Crystal, Space group, System, Method, Remark, Result
α-Al2O3, -, "oxygen-site vacancy neighboring a nitrogen dopant on an oxygen site, total magnetic moment 0 μB for q = +1 and 1 μB for q = 0", HSE06 hybrid DFT, -, total mass-weighted distortion ΔQ (+1/0) 1.88 amu^½ Å; ΔR_max between charge states +1 and 0 0.20 Å
c-Si, -, "substitutional nitrogen neighboring substitutional gold, total magnetic moment 1 μB for q = +1 and 2 μB for q = 0", r2SCAN meta-GGA, the spin is unsure, total mass-weighted distortion ΔQ (+1/0) 1.33 amu^½ Å; ΔR_max between charge states +1 and 0 0.08 Å
beta-Si3N4, -, "phosphorus dopant on a silicon site neighboring a germanium dopant on a silicon site, spin-polarized, total moment 0 μB at charge state -1 and 1 μB at charge state -2, not the lowest-energy structure but a metastable one at charge state -2", DD-r²SCAN, it has rearranged away from the named sites; one charge is never the lowest (negative U), total mass-weighted distortion ΔQ (-1/-2) 2.71 amu^½ Å; ΔR_max between charge states -1 and -2 0.34 Å
diamond-cubic Ge, Fd-3m, "Si on Ge's site next to a vacancy of Ge, net spin 1 μB at charge -1 and 2 μB at charge -2", HISS, the spin is unsure; the pair isn't bound at some charges, total mass-weighted distortion ΔQ (-1/-2) 4.95 amu^½ Å; ΔR_max between charge states -1 and -2 0.35 Å
wurtzite GaN, #186, "zinc dopant on a gallium site neighboring a beryllium dopant on a gallium site, total magnetic moment 1 μB for q = +1 and 0 μB for q = 0", HSE06 hybrid DFT, one charge is never the lowest (negative U), total mass-weighted distortion ΔQ (+1/0) 1.98 amu^½ Å; ΔR_max between charge states +1 and 0 0.17 Å
N vacancy close to the GaN(1-100)/Si3N4 interface, -, "d = 5.2 Å from interface 2 into a-Si3N4, local coordination 3 × Si", HSE06 hybrid DFT, one site in one model; its rebonding leaves an atom further out short of a bond; this method missed its lab check; includes rebonding, mass-weighted distortion ΔQ (+3/+1) 10.0 amu^½ Å
rutile SnO2, -, "sulfur dopant on an oxygen site, spin-polarized, total moment 0 μB at charge state +6 and 1 μB at charge state +5, not the lowest-energy structure but a metastable one at charge state +5", HISS, it has rearranged away from the named sites; one charge is never the lowest (negative U); the same atoms are lower as another defect; an unsure charge correction, total mass-weighted distortion ΔQ (+6/+5) 6.37 amu^½ Å; ΔR_max between charge states +6 and +5 0.64 Å
bixbyite In2O3, #206, "indium-site vacancy neighboring a magnesium dopant on an indium site, In sites: CN = 6 to O, d_avg = 2.18 Å, and CN = 6 to O, d_avg = 2.19 Å, M = 0 μB (q = -2), 1 μB (q = -3), metastable at q = -2", HSE06 hybrid DFT, one charge is never the lowest (negative U); the pair isn't bound at some charges, total mass-weighted distortion ΔQ (-2/-3) 7.37 amu^½ Å; ΔR_max between charge states -2 and -3 1.32 Å
ZnTe, F-43m, "Cu on Zn's site, net spin 1 μB at charge 0 and 0 μB at charge -1", r2SCAN meta-GGA, depends on the cell's size, total mass-weighted distortion ΔQ (0/-1) 1.34 amu^½ Å; ΔR_max between charge states 0 and -1 0.04 Å
zincblende GaAs, -, "tungsten interstitial, total magnetic moment 1 μB for q = +1 and 0 μB for q = 0", HISS, -, total mass-weighted distortion ΔQ (+1/0) 2.84 amu^½ Å; ΔR_max between charge states +1 and 0 0.15 Å
4H-SiC, -, "magnesium dopant on a silicon site neighboring a boron dopant on a silicon site, Si(k) and Si(k) sites, total magnetization 2 μ_B (q = -1) and 1 μ_B (q = -2)", HSE06 hybrid DFT, the spin is unsure, total mass-weighted distortion ΔQ (-1/-2) 0.75 amu^½ Å; ΔR_max between charge states -1 and -2 0.06 Å
near-interface V_O at the 4H-SiC(1-100)/SiO2 interface, -, "d = 1.3 Å from interface 1 into a-SiO2, local coordination 2 × Si", HSE06 hybrid DFT, one site in one model; one charge is only metastable; its rebonding leaves an atom further out short of a bond; not converged with the cell's size; this method missed its lab check; includes rebonding, mass-weighted distortion ΔQ (+2/0) 9.5 amu^½ Å